a photovoltaic cell's simulation (drift-diffusion, with HSE06's gap and AMSET on r2SCAN's bands) run on Zn5Se4S [#160] finished: power conversion efficiency under 450 nm laser illumination = 61.9 %, FF under 450 nm laser irradiation = 87 %, Jsc/Pin (450 nm laser) = 359 mA/W, open-circuit voltage (VOC) at a laser wavelength of 450 nm = 1.99 V
a photovoltaic cell's simulation (drift-diffusion, with HSE06's gap and AMSET on r2SCAN's bands) run on Ag2Ga2TeS3 [#5] finished: power conversion efficiency under 450 nm laser illumination = 46.9 %, FF under 450 nm laser irradiation = 86 %, Jsc/Pin (450 nm laser) = 358 mA/W, open-circuit voltage (VOC) at a laser wavelength of 450 nm = 1.52 V